First-principles data

When a Co_Al center in Al₈SbAs₇ in F4̄3m, No. 216 (ordered alloy, 16e site, 3 As + 1 Sb neighbours at a mean 2.49 Å) is calculated with r2SCAN with HSE06 band edges (remark: less sure for a partly filled d or f shell; this method missed its lab check), the transition level ε(0/−) measured from the VBM is 0.76 eV and the transition level ε(0/−) measured down from the CBM is 0.89 eV.

We ran r2SCAN+rVV10 with spin–orbit coupling on Sc-for-Hf substitution in a freestanding 1T-phase HfS₂ monolayer (remark: a shallow level, mostly set by the cell's size; depends on the cell's size; such values missed their lab check) and found that its transition level ε(0/−) measured from the VBM is 0.22 eV, its transition level ε(0/−) measured down from the CBM is 1.35 eV and its ε(0/-1) vs. vacuum is -6.42 eV.

When the Oᵢ-Ti_Zr associate in monoclinic ZrO₂ in P2₁/c, No. 14 (lowest-energy configuration for each charge state) is calculated with DFT-HSE06 (remark: not checked against measurements), the transition level ε(0/2−) measured from the VBM is 2.40 eV, the pressure coefficient of ε(0/-2) − E_V is -15 meV/GPa and the pressure coefficient of the (0/-2) transition level relative to the conduction band, as depth below the CBM is 11 meV/GPa.

We ran DFT-r2SCAN on the Hᵢ-Mg_B associate in cubic BN (lowest-energy configuration for each charge state) (remark: one charge would lose its carrier to a band; not checked against measurements) and found that its transition level ε(+/0) measured from the VBM is -0.24 eV, its pressure coefficient of ε(+1/0) − E_V is 0 meV/GPa and its pressure coefficient of the (+1/0) transition level relative to the conduction band, as depth below the CBM is 4 meV/GPa.

When the Hᵢ-Zn_Al associate in sapphire (Al₂O₃) (lowest-energy configuration for each charge state) is calculated with DFT-HSE06 (remark: not checked against measurements), the transition level ε(2+/+) measured from the VBM is 0.37 eV, the pressure coefficient of ε(+2/+1) − E_V is -15 meV/GPa and the pressure coefficient of the (+2/+1) transition level relative to the conduction band, as depth below the CBM is 66 meV/GPa.

We ran DFT-r2SCAN on the V_As-Ga_As associate in zincblende GaAs (spin-polarized, total moment 1 μB at charge state -2 and 0 μB at charge state -3, not the lowest-energy structure but a metastable one at charge state -2) (remark: one charge is never the lowest (negative U); the same atoms are lower as another defect; this method missed its lab check) and found that its transition level ε(2−/3−) measured from the VBM is 0.78 eV and its transition level ε(2−/3−) measured down from the CBM is 0.17 eV.

When a Li_Hf center in HfZrO₄ in Cmmm, No. 65 is calculated with DD-RSH-CAM, the transition level ε(+/0) measured from the VBM is 1.69 eV and the transition level ε(+/0) measured down from the CBM is 4.83 eV.

When a Co_Nb center in B-Nb₂O₅ is calculated with DFT-HSE06 (remark: less sure for a partly filled d or f shell; a charge may not be stable; the host's gap is unsure; this method missed its lab check), the transition level ε(4+/3+) measured from the VBM is 0.45 eV and the transition level ε(4+/3+) measured down from the CBM is 3.63 eV.